Simulation summary

Ga2AlPAs2 (Cm), (010) surface plane, 4.0 Å thick by SCAN (remark: doubtful: it includes the strain energy of another functional's geometry) -> surface energy per unit area 0.66 J/m²
Al2NP (P3m1), (11-20) surface plane, 7.0 Å thick by PET-OMat-S (machine-learned potential) -> surface energy per unit area 0.38 J/m²
SnSTe (F-43m), (001) surface plane, 11.3 Å thick by PET-MAD-S 1.6 (machine-learned potential) -> surface energy per unit area 0.23 J/m²
NbMo2 (P-3m1), (10-10) surface plane, 7.9 Å thick by PBEsol (remark: doubtful: the cells may differ in a second way, such as a distortion that only some of them made, so their differences needn't come from the stated change) -> surface energy per unit area 2.67 J/m²
fcc Ir, (110) surface plane, 8.1 Å thick by PBEsol -> surface energy per unit area 3.30 J/m²
LaNiSi (I41md), (110) surface plane, 4.4 Å thick by r2SCAN -> surface energy per unit area 1.19 J/m²
ZrSiS (P4/nmm), (100) surface plane, 8.8 Å thick by MS2 (remark: doubtful: it includes the strain energy of another functional's geometry) -> surface energy per unit area 1.78 J/m²
Zr2NbMoC4 (C2/m), (010) surface plane, 4.8 Å thick by PBE -> surface energy per unit area 2.94 J/m²
Co3Ge2 (P-6m2), (11-20) surface plane, 3.9 Å thick by MACE-MPA-0 (machine-learned potential) -> surface energy per unit area 1.24 J/m²
AlGaP2 (P3m1), (11-20) surface plane, 7.8 Å thick by PBEsol (remark: doubtful: it includes the strain energy of another functional's geometry) -> surface energy per unit area 0.86 J/m²
InGaSb2 (Cm), (010) surface plane, 11.4 Å thick by PBEsol+D3(BJ) (remark: doubtful: it includes the strain energy of another functional's geometry) -> surface energy per unit area 0.80 J/m²
Cr2GaC MAX phase (P63/mmc), (11-20) surface plane, 5.7 Å thick by PET-MAD-S 1.6 (machine-learned potential) -> surface energy per unit area 2.56 J/m²
Cs6O2ICl (P-6m2), (11-20) surface plane, 16.2 Å thick by MACE-MPA-0 (machine-learned potential) -> surface energy per unit area 0.06 J/m²
PtBi2 (I4/mmm), (100) surface plane, 8.5 Å thick by PBEsol -> surface energy per unit area 0.69 J/m²
GeSiO4 (P21), (001) surface, 7.0 Å film by vdW-DF-C09 (remark: doubtful: it includes the strain energy of another functional's geometry) -> surface energy per unit area 1.63 J/m²
MnVO4 (Cmmm), (100) surface plane, 12.6 Å thick by PET-OMat-S (machine-learned potential) -> surface energy per unit area 0.76 J/m²